DFT results

r2SCAN+rVV10 gives the reaction [C2H3O2]* + Hf(NMe2)4 → NMe2* + [C2H3O2]Hf(NMe2)3* (Hf(NMe2)4 = tetrakis(dimethylamido)hafnium) at a full inhibitor layer of acetic acid (bound by AcOH + OH* → C2H3O2* + H2O; 5.7 per nm²), less one molecule per cell, on wurtzite CoO(0001) with 5.7 bridging OH per nm² (a model of native cobalt oxide) (in-plane cell area 1.40 nm²) (remark: other bonds change too) a qB(reacting Co, TS) from Bader charge analysis of 1.29 e, a qB(reacting O, TS) from Bader charge analysis of -1.31 e, a qB(reacting Hf, TS) from Bader charge analysis of 2.56 e and a qB(reacting N, TS) from Bader charge analysis of -1.17 e.
r2SCAN+rVV10 gives the ligand transfer Cl* + HCOOH → HCOO* + HCl, which hands HCOO to a top Co atom (originally bonded to 5 Cl) on (10-14) CoCl2 surface (1.49 nm² slab cell) a Bader charge of the reacting Co atom in the activated complex of 1.26 e, a Bader charge of the reacting Cl atom in the activated complex of -0.40 e, a Bader charge of the reacting H atom in the activated complex of 0.40 e and a Bader charge of the reacting O atom in the activated complex of -1.25 e.
r2SCAN+rVV10 predicts that the reaction Hacac → acac* + H* (by O-H scission; Hacac = acetylacetone (enol)) on bare Co(0001) (0.84 nm² cell) has a qB(reacting Co, TS) from Bader charge analysis of 0.17 e, a qB(reacting O, TS) from Bader charge analysis of -1.08 e and a qB(reacting H, TS) from Bader charge analysis of 0.10 e.